First-principles data

| Compound | Space group | Case | Theory | Remark | Result |
|---|---|---|---|---|---|
| Y<sub>5</sub>ThN<sub>4</sub> | C2/m, No. 12 | - | DFT (r2SCAN) | - | shear modulus μ 71 GPa; Young's modulus 177 GPa |
| BaPd3Sb | Imma | - | r2SCAN+rVV10 | - | shear modulus μ 30 GPa; Young's modulus 78 GPa |
| AuSb | Fm-3m | (110) surface | r2SCAN+rVV10 | - | specific surface energy 0.85 J/m² |
| Sc<sub>7</sub>In<sub>24</sub>AlS<sub>48</sub> | R3, No. 146 | - | r2SCANh | - | computed band gap in the presence of spin-orbit coupling 2.43 eV; calculated density 4.42 g/cm^3; energy above the convex hull of competing phases 42 meV/atom |
| delafossite CuFeO2 | R-3m | - | r2SCAN+U (on a learned potential's structures, which DFT didn't relax again where its forces were small, with any size correction from that potential's own relaxations) | here with no correction for the supercell's size | activation barrier for oxygen vacancy migration in three dimensions 2.36 eV |
| ordered KTe<sub>0.5</sub>Se<sub>1.5</sub> | P2<sub>1</sub>/c, No. 14 | - | G0W0@r2SCAN (with r2SCAN's spin-orbit coupling added) | - | computed direct QP gap (G₀W₀+SOC) 3.37 eV; smallest vertical gap minus band gap by single-shot GW including spin-orbit effects 0.07 eV |
| Er<sub>2</sub>CI<sub>2</sub> | P-3m1, No. 164 | - | hybrid DFT (HSE06) | - | ΔE<sub>f</sub> -1.16 eV per atom |
| ZnBe<sub>2</sub>Te<sub>3</sub> | Imm2, No. 44 | - | hybrid DFT (HSE06) | - | computed bandgap 2.64 eV |